Calculated properties

Calculations on C24H34N4NiS4 in P-1 with HSE06 yield a calculated smallest direct band-gap energy Eg,dir of 3.63 eV and a calculated E_gap with SO coupling of 3.59 eV.
With r2SCAN+U, we obtain for HoCu3Fe4O12 in Im-3 (remark: 4f levels left out) an energy above hull (E_hull) of 51 meV atom⁻¹, a crystallographic density Dx of 6.42 g/cm3 and a net magnetic moment excluding 4f moments of 0.00 μB per formula unit.
Calculations on the Y-Mg-Sn compound Y6Mg23Sn in Fm-3m with r2SCAN yield a R at λ = 450 nm of 67 %, a R at λ = 550 nm of 66 %, a R at λ = 633 nm of 62 % and a R at λ = 650 nm of 61 %.
With r2SCAN+U, we obtain for the indium plutonium tin chloride InPuSn2Cl8 in P-1 a magnetic moment on the plutonium atom of 4.72 μB.